Calculated properties

Al6CuNiIr2 (space group Amm2, no. 38), under 10 GPa / r2SCAN meta-GGA / longest distance from Ni to its first shell of neighbours 3.059 Å / change in volume -5.053 %
Pt2HfNbSe8 (space group C2/m, no. 12), constrained to the NbHfPt2S8 lattice / r2SCAN+SOC / computed band gap 0.00 eV
C6H17PN2O5 (space group P-1, no. 2) / r2SCAN meta-GGA / computed smallest direct gap 5.485 eV
C14H18Br2At2N2 (space group P-1, no. 2), uniaxially strained by +1.5% along [100] / r2SCAN meta-GGA / lattice constant a 7.846 Å / lattice constant b 8.394 Å / lattice constant c 8.725 Å / density 2.582 g/cm³ / mean distance to the nearest neighbour 1.298 Å / shortest distance from N to its first shell of neighbours 1.351 Å
ordered Hf0.75Zr0.25O2 (space group I-42m, no. 121), (001) biaxial strain, ε = +2% / r2SCAN meta-GGA (remark: doubtful: two programs disagree under PBEsol) / hole mass (harmonic mean over directions) 1.449 m_e
IrPt7 (space group Fm-3m, no. 225) / HSEsol / density of states within about 0.4 eV of the Fermi level 1.083 states/eV per atom
K2CsAsO4 (space group I-42m, no. 121) / HSE06+BSE / binding energy of the lowest direct exciton 1.198 eV / refractive index at 589 nm with excitons 1.726
Pb5Sn3O8 (space group Cm, no. 8) / DFT (PBEsol) / hole mass (harmonic mean over directions) 1.809 m_e